First-principles data

Crystal  System  Method  Remark  Result
clean ruthenium (0001) surface  reaction Ru(EtCp)2 → C14H17Ru* + H* (by C-H scission; Ru(EtCp)2 = bis(ethylcyclopentadienyl)ruthenium) at a full inhibitor layer of 1,2,4-triazole (bound by triazole → C2H3N3*; 3.8 per nm²), supercell area of 1.57 nm²  r²SCAN+rVV10  not checked against measurements; an unconfirmed saddle; the inhibitors move aside, over an unknown barrier  saddle-point energy relative to the isolated reactants 0.16 eV; activation barrier from the adsorbed state 1.05 eV; change in transition-state energy on inhibition, inhibited minus uninhibited, most favourable site on each surface 2.45 eV
clean tungsten (110) surface  reaction HfCp(NMe2)3 → C11H22HfN3* + H* (by C-H scission; HfCp(NMe2)3 = (cyclopentadienyl)tris(dimethylamido)hafnium) at a full inhibitor layer of trimethoxy(propyl)silane (bound by Si(nPr)(OMe)3 → SiC5H13O2* + CH2O* + ½ H2; 2.0 per nm²), less one molecule per cell,, supercell area of 1.48 nm²  optB88-vdW//r²SCAN+rVV10  not checked against measurements; the reference layer relaxed to a lower form  saddle-point energy relative to the isolated reactants -1.02 eV; activation barrier from the adsorbed state 0.63 eV; change in transition-state energy on inhibition, inhibited minus uninhibited, most favourable site on each surface 1.50 eV; ΔEr for forming the adsorbed products from the non-interacting reactants -2.09 eV
amorphous SiO2 surface bearing 4.1 OH groups per nm²  reaction O-[C3H9Si]* + Mo(NMe2)4 → O-Mo(NMe2)3* + [C3H9Si]NMe2 (Mo(NMe2)4 = tetrakis(dimethylamido)molybdenum) at a full inhibitor layer of (dimethylamino)trimethylsilane (bound by SiMe3(NMe2) + H* → SiC3H9* + C2H7N; 2.8 per nm²), less one molecule per cell,, supercell area of 1.45 nm²  rev-vdW-DF2//r²SCAN+rVV10  not checked against measurements; from a constrained structure, not a true saddle; one patch of a glass that a learned potential made; the slab has a lower form  saddle-point energy relative to the isolated reactants 1.89 eV; activation barrier from the adsorbed state 2.43 eV
a-Si3N4 with an areal density of 4.3 per nm² for NH2 and 4.3 per nm² for NH  reaction [C11H19O2]* + MoO2Cl2 → Cl* + [C11H19O2]MoO2Cl at a full inhibitor layer of 2,2,6,6-tetramethyl-3,5-heptanedione (enol) (bound by Hthd + NH2* → C11H19O2* + NH3; 1.7 per nm²), less one molecule per cell,, supercell area of 1.16 nm²  HSE06-D3(BJ)//r²SCAN+rVV10  not checked against measurements; its edge-sharing tetrahedra may be unusually reactive; one patch of a glass that a learned potential made; the reference layer relaxed to a lower form; the slab has a lower form  saddle-point energy relative to the isolated reactants 1.75 eV; activation barrier from the adsorbed state 3.08 eV; ΔEr for forming the adsorbed products from the non-interacting reactants -1.30 eV; reaction energy from the separated reactants to the separated products 0.09 eV